Simulation summary

r2SCAN with a full core hole run on amorphous In-Ga-Zn oxide (In:Ga:Zn = 2:3:1), O atom (neighbours Ga at 1.87 Å (which has 4 O), In at 2.20 Å (6 O), Zn at 2.22 Å (5 O), In at 2.24 Å (6 O)), defect-free, quenched sample 7, 1 eV broadening, energy scale calibrated to ZnO's measured peak (remark: such values missed their lab check; a learned potential made the glass) finished: O K-edge XANES peak energy (peak 5 of 5) = 545.4 eV
r2SCAN with half a core hole run on amorphous In-Ga oxide (In:Ga = 1:5), O atom (neighbours Ga at 1.98 Å (which has 6 O), In at 2.11 Å (5 O), In at 2.12 Å (5 O)), defect-free, quenched sample 7, 1 eV broadening, energy scale calibrated to ZnO's measured peak (remark: such values missed their lab check; a learned potential made the glass) finished: O K-edge XANES peak energy (peak 5 of 5) = 543.4 eV
r2SCAN with a full core hole run on amorphous In-Zn oxide (In:Zn = 5:1), O atom (neighbours Zn at 1.93 Å (which has 4 O), Zn at 1.99 Å (4 O), In at 2.07 Å (6 O)), defect-free, quenched sample 2, 1 eV broadening, energy scale calibrated to ZnO's measured peak (remark: such values missed their lab check; a learned potential made the glass) finished: O K-edge XANES peak energy (peak 5 of 5) = 546.2 eV
r2SCAN with a full core hole run on amorphous InGaZnO4 (cooled at 3 K/ps), O atom (neighbours Ga at 1.77 Å (which has 3 O), Zn at 1.96 Å (4 O), In at 2.19 Å (5 O); 3.48 Å from the defect) at an O vacancy (charge +2; the missing O was bonded to 1 Ga and 2 Zn; nearest metals Zn at 2.2 Å, Ga at 2.7 Å, Zn at 2.8 Å, Zn at 3.0 Å and Ga at 3.5 Å), 1 eV broadening, energy scale calibrated to ZnO's measured peak (remark: such values missed their lab check; a learned potential made the glass; includes a lasting rearrangement of the glass) finished: O K-edge XANES peak energy (peak 5 of 5) = 545.6 eV